{"compound": "hydroxylated monoclinic ZrO2(-111), with 4.5 bridging OH per nm², carrying the product of O-H* + Mo(NMe2)4 → O-Mo(NMe2)3* + HNMe2", "system": "H2 adsorbed, simulation cell cross-section 1.33 nm²", "method": "r²SCAN+rVV10", "remark": "a bond of the adsorbed molecule is much longer than in the gas; includes a rearrangement of the surface; the precursor's own reaction is doubtful", "shortest H–Mo distance between the molecule and the surface (H in the molecule, Mo in the surface) [Å]": 1.74, "max. intramolecular H-H elongation (adsorbed vs. gas phase) [%]": 27, "net Bader charge of the adsorbed molecule [e]": -0.22}
{"compound": "amorphous MoO3 with an OH density of 4.1 nm⁻², as a model of native Mo oxide", "system": "H2 adsorbed on a full inhibitor layer of ethanol (bound by EtOH + OH* → C2H5O* + H2O; 3.4 per nm²), simulation cell cross-section 1.46 nm²", "method": "r²SCAN+rVV10", "remark": "one patch of a glass that a learned potential made", "shortest H–Mo distance between the molecule and the surface (H in the molecule, Mo in the surface) [Å]": 3.30, "net Bader charge of the adsorbed molecule [e]": 0.00}